Computed values

- gas-phase ion-pair formation e⁻ + iPrCpH → C5H5⁻ (SMILES [C]1=CC=CC1) + iPr⁺ + e⁻, parent molecule: 1-isopropylcyclopentadiene: r2SCAN-D4//ωB97X-D3(BJ) (remark: not checked against measurements) thermodynamic energy threshold E_thr at 0 K 10.42 eV
- 3-atom Al cluster on bare β-Mo2N(001), most stable configuration found, no reaction with the surface: RPBE (remark: the same calculation in r2SCAN+rVV10 missed its lab check) cluster binding energy per atom vs. separated adatoms on the surface (positive = bound) 0.18 eV, ΔE for detaching one adatom to infinite separation on the surface 0.45 eV, ΔE per atom relative to bulk metal -0.25 eV, binding energy per atom relative to free atoms (positive = bound) 3.41 eV
- a free-standing (001) film of 6 cation layers cut from tetragonal (P42/nmc) ZrO2, indexed on a 3.6 × 3.6 × 5.2 Å cell, with 1 H2O taken up on each face per 26 Å² cell: r2SCAN+rVV10 (remark: not checked against measurements; the film left that phase as it relaxed, and what it became depends on the search) surface excess energy per unit area relative to the parent crystal and gaseous H2O at 0 K, averaged over both sides 0.421 J m⁻², energy measured from the monoclinic (P21/c) bulk and a reservoir of free H2O at 0 K 174.0 meV per cation
- bixbyite indium oxide, Bi substitutional on In, charge +2, on the In site with 6 O at 2.18 Å, atom: O with 1 Bi at 2.12 Å and 3 In at 2.20 to 2.30 Å, 2.1 Å from the defect: HSE06 ΔSCF on r2SCAN geometries (remark: such values missed their lab check) ΔBE(O 1s) vs. defect-free bulk 1.33 eV
- ScF3(100) at its fivefold site, reaction Sc* + 3 F* + 3 Si(CH3)3(OCH3)(g) → Sc vacancy + Sc(OCH3)3(g) + 3 SiF(CH3)3(g) at a top Sc atom (originally bonded to 5 F), 1.62 nm² cell: r2SCAN+rVV10 (remark: this method missed its lab check on which materials etch; the vacancy's form may be peculiar to r2SCAN+rVV10) overall reaction energy, normalised to the number of atoms removed 5.39 eV
- electron-attachment-induced cleavage of vapor-phase WHCl5 into neutral WHCl4 and the atomic chlorine anion: ωB97M-V//ωB97X-D3(BJ) (remark: not checked against measurements) thermodynamic energy threshold E_thr at 0 K -1.53 eV
- yttrium monosilicide in No. 63, C substitutional on Si: r2SCAN meta-GGA (remark: another form has nearly the same energy) point-defect relaxation volume from a 192-site supercell calculation -9.6 Å3, separation between the defect atom and its nearest Si neighbour 2.05 Å, C defect-atom offset from the site center, Δr 0.62 Å, Bader charge of the C defect atom -2.08 e
- cyclo[CCHCHCHCH] adsorbed on Al/Ni-terminated NiAl(110) precovered with 12.8 Al per nm², 0.94 nm² cell: rev-vdW-DF2 d_min(C–Al), adsorbate C to surface Al 2.05 Å, longest intra-adsorbate C-C bond length 1.48 Å, intramolecular C–H bond length of the adsorbed species 1.09 Å
- 4H-SiC in P63mc, C on Si's site next to P on Si's site, 4H polytype, charge +1, C1 symmetry, local vibrational mode: the 4th highest of 7, mostly of atoms other than the defect's C and P, in a phonon gap: r2SCAN meta-GGA (remark: its lab check passed, but had no case like this) harmonic isotope shift ν(¹³C) − ν(¹²C) for substitution of the defect C atom -2.0 cm-1
- C2/m β-Ga2O3 with 4.17% Sb-for-Ga substitution (1.6×10²¹ dopants per cm³), neutral dopant in a periodic supercell, site coordinated by 6 O, undoped r2SCAN lattice parameters, C_s site symmetry, without SOC: LAK on r2SCAN geometries (remark: not checked against measurements; another form is close in energy, and other methods may prefer it; the conduction band edge is ill-defined) shift of the lowest split CBM level upon doping -1.135 eV, spectral weight of the lowest level of the split conduction band edge 45 %, dopant-induced shift of the second-lowest CBM sublevel 0.605 eV, spectral weight of the second-lowest sublevel of the split CBM 54 %
- hydroxylated α-quartz SiO2(0001) surface with a geminal silanol density of 9.7 OH/nm², etch step (*O)2SiF(OH) + HF(g) + H2O(g) → (*O)SiF2(OH) + *OH + H2O(g) (HF breaking the Si-O back bond, with H2O as the proton's relay), 1.44 nm² supercell: r2SCAN+rVV10 (remark: not checked against measurements; a better way to the gas may need less) E_des(product) 0.64 eV
- ZrN in Fm-3m, Ta on Zr's site: PBEsol on r2SCAN geometries (remark: not checked against measurements) dissolution energy of Ta with elemental bulk Ta and Zr as reference states 1.69 eV
- Sr5Ti4O13 in the Ruddlesden-Popper structure, (001) film clamped to the lattice of SrRuO3, space group C2/c, the ideal Ruddlesden-Popper cell's axes a ≤ b, single domain at 0 K and fixed strain: DFT-LDA (remark: the same calculation in r2SCAN+rVV10 missed its lab check; functionals disagree on whether it's polar) smallest principal value of the zero-frequency dielectric tensor 42.4, intermediate principal static dielectric constant 493, largest principal zero-frequency dielectric constant 550
- single Pt adatom on unpassivated W-terminated WC(0001), not reacted with the substrate: DFT (PBEsol) (remark: the same calculation in r2SCAN+rVV10 missed its lab check; the program warned about an electronic state) atomic binding energy to the surface, referenced to the atom in vacuum (positive if bound) 6.97 eV
- P42/nmc tetragonal Hf0.5Zr0.5O2 containing 18.8% titanium on the metal sites, zero pressure, one Hf13Zr13Ti6O64 SQS: DFT-LDA (remark: the same calculation in r2SCAN+rVV10 missed its lab check; the tetragonal cell is distorted, and is tetragonal only on average; the cell is held, and may deform if free) average clamped static dielectric constant 40.3, smallest eigenvalue of the static ε_r tensor at zero strain change 20.8, middle eigenvalue of the static dielectric tensor at fixed strain 41.2, highest principal static relative permittivity at constant strain 59.1
- HfO2 with the monoclinic P21/c structure and dual cation substitution by Sc (12.5%) and Nb (12.5%), zero pressure, one Hf24Sc4Nb4O64 SQS: r2SCAN+rVV10 mean Z* of Sc 3.96 e, mean Z* of Hf 5.20 e, mean Z* of Nb 6.18 e, mean Z* of O -2.59 e